Calculated properties

With r2SCAN meta-GGA, we obtain for the yttrium cobalt iridium silicide YCoIrSi2 (space group I-4m2, no. 119) an unscreened plasma energy of the conduction electrons of 4.21 eV, a minimum Drude plasma frequency over polarization directions of 3.59 eV, an energy of the lowest plasmon mode of 17.81 eV, a plasmonic FOM (−Re ε/Im ε) at 633 nm of 0.14, an absorptance averaged over the solar spectrum in the opaque limit of 45 % and a luminous transmittance T_lum for a 10 nm thin film of 36 %.
Calculations on MnCuGa (space group P63/mmc) with r2SCAN meta-GGA yield a Cu NQCC (absolute value) of 16.3 MHz, a frequency of the uppermost Cu NQR line of 8.34 MHz, a V_zz(Ga) of 8.60 ×10²¹ V/m², a Ga-site field-gradient asymmetry parameter of 0.09, a Ga NQCC (absolute value) of 35.6 MHz and a frequency of the uppermost Ga NQR line of 17.8 MHz.
Calculations on the uranium neptunium oxide U2Np3O10 (space group P-1, no. 2) with r2SCAN+U shifted to the HSE06 gap yield a principal refractive index at 589 nm (axis inclined 55° to c) of 2.60, an index of refraction at 13° to the b-axis for a wavelength of 589 nm of 2.88 and a principal refractive index at 589 nm (axis inclined 44° to c) of 3.44.
Calculations on the Zn-Ga-Sn compound Zn3Ga2Sn (space group C2/m, no. 12) with r2SCAN meta-GGA yield an unscreened plasma energy of the conduction electrons of 7.17 eV, a minimum Drude plasma frequency over polarization directions of 5.98 eV, an energy of the lowest plasmon mode of 13.07 eV, a plasmonic FOM (−Re ε/Im ε) at 633 nm of 1.2, an absorptance averaged over the solar spectrum in the opaque limit of 17 % and a luminous transmittance T_lum for a 10 nm thin film of 12 %.
Calculations on the titanium niobium oxide Ti2NbO6 (space group P-31m, no. 162) with r2SCAN+U yield a bulk modulus B_0 of 240 GPa.
Calculations on the Sr-Pt-Ag compound Sr6PtAg2 (space group P21/c, no. 14) with r2SCAN meta-GGA yield a V_zz(Ag) of 3.22 ×10²¹ V/m² and an Ag-site field-gradient asymmetry parameter of 0.81.
Calculations on NaCu2AmF8 (space group I422) with r2SCAN shifted to the HSE06 gap yield an index of refraction at 589 nm for light polarized perpendicular to the c-axis of 1.64 and a n (E ∥ c, λ = 589 nm) of 1.76.
With r2SCAN + SOC, we obtain for K3Sb2Cl9 (space group P-3m1, no. 164) an energy separation of the spin-split valence bands of 0.00 meV, a linear spin-splitting coefficient for holes of 0.00 eV Å, a spin splitting of the conduction band of 0.00 meV and a conduction-band spin-splitting constant α of 0.00 eV Å.
Calculations on the Rh-Pd-Ga compound RhPdGa (space group I4mm, no. 107) with r2SCAN meta-GGA yield a mean atomic volume of 14.1 Å3/atom.
With r2SCAN meta-GGA, we obtain for the Ba-Pt-Ag compound Ba7PtAg4 (space group Cm, no. 8) an E_f of -0.30 eV/atom.
With r2SCAN+rVV10, we obtain for Pd(O2)F2 (space group P-1, no. 2) a m*_DOS,h of 8.2 m_e, a N_v at 300 K of 5.9e+20 cm^-3 and an E(VB) − E(VB−1) of 0.15 eV.
With r2SCAN meta-GGA, we obtain for the zirconium chromium silicide ZrCrSi (space group Pnma, no. 62) a magnetization M of 0.00 Bohr magnetons per atom.
Calculations on the barium scandium telluride BaSc2Te4 (space group Cmcm, no. 63) with r2SCAN+rVV10 yield a conduction-band effective mass along a of 0.29 m_e, a m_e* along b of 0.68 m_e and an electron m* (∥ c) of 0.99 m_e.
Calculations on the Sr-Ca-Ni compound Sr2CaNi9 (space group R-3m, no. 166) with r2SCAN meta-GGA yield a Ca NQCC (absolute value) of 3.24 MHz and a frequency of the uppermost Ca NQR line of 0.695 MHz.
Calculations on the Mg-Ir-Cu-In compound Mg3IrCu2In3 (space group P-62m, no. 189) with r2SCAN meta-GGA yield an iridium 5d density of states at the Fermi energy per eV per iridium atom of 0.44, a copper 3d density of states at the Fermi energy per eV per copper atom of 0.082, an indium 5s density of states at the Fermi energy per eV per indium atom of 0.11 and an indium 5p density of states at the Fermi energy per eV per indium atom of 0.40.
With r2SCAN meta-GGA, we obtain for CrRh9Ir2 (space group P4/mmm) a Bader volume averaged over Cr sites of 9.7 Å^3, a Bader volume averaged over Rh sites of 13.9 Å^3 and a Bader volume averaged over Ir sites of 15.3 Å^3.